{"formula": "adsorbed CH2C(C)CH2 on Al-terminated NiAl(100)", "xc": "rev-vdW-DF2", "net Bader charge of the adsorbate [e]": -2.64, "adsorption-induced work function shift Δφ for a surface area of 1.0 nm² per adsorbate [eV]": 0.00, "largest harmonic frequency of the adsorbed species [cm⁻¹]": 3058}
{"formula": "splitting of surface-bound SiH4 into surface-bound SiH3 and H on the Co/Si-terminated (100) face of CoSi already carrying 3.4 CH2CHCH2 adsorbates per square nanometer", "case": "in-plane cell area 1.17 nm²", "xc": "harmonic transition-state theory on rev-vdW-DF2", "remark": "this method missed its lab check on clean surfaces' barriers; the layer rearranges into a higher form than its reference, and a lower one may exist", "log10 of the site-normalized backward rate constant in s⁻¹ at unit coverages, 300 °C": 10.1, "decadic logarithm of the reactive sticking coefficient at 300 °C in the absence of blocking by the layer": 0.0}
{"formula": "uncoated RuAl(110) substrate", "case": "ordered monolayer of the carboxylic acid C7HF5O2 (R-COOH → RCOO* + ½ H2, R = pentafluorophenyl), molecular coverage 2.66 nm⁻², 1 per periodic cell", "xc": "BEEF-vdW on rev-vdW-DF2 geometries", "remark": "not checked against measurements; r2SCAN+rVV10's magnetism here may be an artefact", "grafting energy per molecule from the vapour onto the ungrafted surface (favourable when negative) [eV]": -1.35, "φ (uncoated substrate) [eV]": 4.91}
{"formula": "hydroxylated rutile SnO2(110), with 4.7 terminal OH and 4.7 bridging OH per nm²", "case": "reaction O-H* + SnBr4 → O-SnBr3* + HBr (first ligand exchange), 1.29 nm² cell", "xc": "transition-state theory on RPBE//r2SCAN+rVV10", "remark": "r2SCAN+rVV10 missed its lab check on barriers; a lower path may exist; sensitive to the slab's thickness", "base-10 logarithm of the per-site rate (s⁻¹, per free site) of barrier crossing from the gas at 1 Torr and 100 °C": -26.3, "base-10 logarithm of the per-site rate (s⁻¹, per free site) of barrier crossing from the gas at 1 Torr and 200 °C": -20.7, "base-10 logarithm of the per-site rate (s⁻¹, per free site) of barrier crossing from the gas at 1 Torr and 300 °C": -17.0, "base-10 logarithm of the per-site rate (s⁻¹, per free site) of barrier crossing from the gas at 1 Torr and 400 °C": -14.4}
{"formula": "dried amorphous SiO2, with strained, exposed Si and 1.4 free OH per nm²", "case": "reaction O-H* + Si2Cl6 → O-Si(SiCl3)Cl2* + HCl (first ligand exchange; SiCl3 = trichlorosilyl), in-plane supercell area of 1.45 nm²", "xc": "rev-vdW-DF2//r2SCAN+rVV10", "remark": "not checked against measurements; may bind too strongly, as part of the slab is held; one patch of a glass that a learned potential made", "energy of adsorption of the unreacted species (exothermic taken as negative) [eV]": -0.73}
{"formula": "alpha-Al2O3", "sg": "R-3c", "case": "Te on O's site, net spin 0 μB at charge +4 and 1 μB at charge +3", "xc": "hybrid DFT (HSE06)", "remark": "it has rearranged away from the named sites; one charge is never the lowest (negative U); an unsure charge correction; such energies were too low in their lab check", "vertical emission energy for radiative capture of an electron by the defect in charge state +4 [eV]": 3.12, "E_opt (vertical), electron photoionization to the conduction band from charge +3 [eV]": 6.27, "vertical photoluminescence energy for hole capture at charge +3 [eV]": 1.85, "vertical valence-band-to-defect transition energy, initial charge +4 [eV]": 4.99}
{"formula": "porous OSG (SiCOH) with CH3/Si = 2/3 (Si27C18O45H54 cell)", "case": "reaction Si-O + H2S → Si-SH + H-O of one molecule with one Si-O bond, mean from a sample of 3 typical bonds", "xc": "r2SCAN on r2SCAN+rVV10 geometries", "remark": "the same calculation in r2SCAN+rVV10 missed its lab check on reaction energies; the glass is a bond-switching model", "reaction energy ΔE referenced to the isolated molecule and the bare glass, negative if favorable [eV]": 1.07}
{"formula": "a Ga vacancy near the interface of SiO2 on the polar faces of Al0.25Ga0.75N", "case": "1.2 Å into the Al0.25Ga0.75N from interface 2, the N face, (000-1), of Al0.25Ga0.75N against SiO2, at a site bonded to 4 N", "xc": "hybrid DFT (HSE06)", "remark": "one site in one model; a metastable level; the defect moves or rebonds away from this site; includes a wider rearrangement of the stack; not converged with the cell's size; this method missed its lab check", "(+2/-1) charge transition level above the VBM of Al0.25Ga0.75N [eV]": 1.97, "(0/-1) charge transition level above the VBM of Al0.25Ga0.75N [eV]": 2.03, "energy from the 0/-1 defect transition level up to the Al0.25Ga0.75N CBM [eV]": 1.69, "(0/-1) charge transition level above the a-SiO2 VBM [eV]": 2.91, "(0/-1) charge transition level below the CBM of amorphous SiO2 [eV]": 4.56}